With r²SCAN, we obtain for the RhNi5Cu6 (001) surface (P2/m) (thickness t = 12.3 Å) (remark: doubtful) a workfunction of 4.9 eV.

Calculations on In4Al2P5As (Pmm2) with PBEsol yield a computed largest spacing between adjacent energy levels near the Fermi level of 0.853 eV and a computed energy separation between the highest filled and lowest empty states of 0.853 eV.

With AM05, we obtain for the Ta2Ru3Al (101) surface (P4/mmm) (thickness t = 8.8 Å) a DOS within ~0.2 eV of EF of 0.672 states/eV per atom.

With HSE06, we obtain for the SrGeOSe2 (100) surface (P212121) (thickness t = 7.0 Å) an ionisation energy of 6.1 eV.

With LDA, we obtain for Ga-site Cd (Cd_Ga) (next to 4 Ir) in Ir2RhGa6 (P-3m1) (1 out of 24) a DOS within ~0.4 eV of EF of 0.418 states/eV per atom.

With r2SCAN+rVV10, we obtain for the SrY2Ni4Ga2 (110) surface (C2/m) (thickness t = 7.6 Å) a surface formation energy of 1.6 J/m^2.

Calculations on P substituting for Se (site 1 of 4) in TaMoS2Se2 (P3m1) (1 in 12) with vdW-DF-cx (remark: doubtful: it includes the strain energy of another functional's geometry) yield a substitutional energy of 1.3 eV.

With HSE06, we obtain for the (010) surface of MgAg5Ga6 (C2/m) (8.8 Å film) (remark: doubtful) a DOS within ~0.2 eV of EF of 0.275 states/eV per atom.

Calculations on the CuAl4 (10-11) surface (R-3m) (thickness t = 9.7 Å) with HSE06 yield a workfunction of 4.2 eV.

With rev-vdW-DF2, we obtain for an atomically thin sheet of CdCl2-type cadmium bromide (thickness of 5 layers) a computed smallest valence-to-conduction band gap at the same k-point of 2.712 eV. In experiments on bulk CdBr2 (R-3m), the band gap is 4.5 eV.

Calculations on Mo3Al8 (C2/m) with vdW-DF-cx yield a DOS within ~0.4 eV of EF of 0.202 states/eV per atom.

With r²SCAN, we obtain for Ni3AgCu4 (Pmm2) a DOS within ~0.4 eV of EF of 0.793 states/eV per atom, a spin polarization ratio near the Fermi energy of -45.22 % and a largest single-site spin moment (m_max) of 0.527 Bohr magnetons.

Calculations on IrRh2In4 (R-3m) with r2SCAN+SOC yield a DOS within ~0.2 eV of EF of 0.498 states/eV per atom.

With PBEsol, we obtain for a neutral As monovacancy (V_As) in Nb6FeAs2 (P31m) (27-atom supercell, referenced to the pure elements) an E_f of 3.5 eV.

With WC, we obtain for Au-site Cu (Cu_Au) (site 4 of 4) in Ca3Au8Si3 (P-1) (1 out of 16) (remark: doubtful: it includes the strain energy of another functional's geometry) a substitutional energy of 0.3 eV.

Calculations on a neutral Mg monovacancy (V_Mg) in BaMg4Ge3 (P4/mmm) (32-atom supercell, referenced to the pure elements) with MACE-MPA-0 (machine-learned potential) yield an E_f of 1.1 eV.

With PBEsol, we obtain for TiTaNb2N4 (P4mm) an elastic modulus C33 of 545.6 GPa, an elastic modulus C44 of 111.0 GPa, a ν_VRH of 0.294, a longitudinal sound speed in the polycrystalline material of 7.492 km s⁻¹, a polycrystalline shear wave velocity of 4.049 km s⁻¹ and a ΘD (elastic) of 619.7 K.

Calculations on In-site Au (Au_In) in AgInTe2 (silver indium telluride) (I-42d) (1 out of 8) with HSE06 (remark: doubtful: it includes the strain energy of another functional's geometry) yield a substitutional energy of 2.2 eV.

Calculations on the FePd3Cu (001) surface (Cmcm) (thickness t = 5.8 Å) with HSE06 (remark: doubtful: the cells may be in different spin or electronic states, so their differences needn't come from the stated change) yield a workfunction of 4.6 eV.

With rev-vdW-DF2, we obtain for neutral Se on the W site (Se_W) in WSSe (Pnnm) (24-atom supercell, referenced to the pure elements) an E_f of 5.5 eV.

With HSE06, we obtain for a neutral Mn monovacancy (V_Mn) in a sheet of TiMn2S6 (27-atom supercell) (remark: doubtful) an ionisation energy of 6.2 eV.

Calculations on the HfNbAg (100) surface (P4/nmm) (thickness t = 8.5 Å) with r²SCAN yield a mean distance to the closest neighbouring atom of 2.807 Å, a z_max − z_min of the slab's atomic positions of 6.970 Å and a smallest interatomic separation of 2.693 Å.

Calculations on a (100)-oriented surface of AgGaS2 (silver gallium sulfide) (Pmn21) (thickness t = 5.8 Å) with r²SCAN yield an E_vac − E_CBM of 4.1 eV.

Calculations on TaW2Mo8 (C2/m) with PBEsol yield an average volume per atom of 16 Å³ per atom.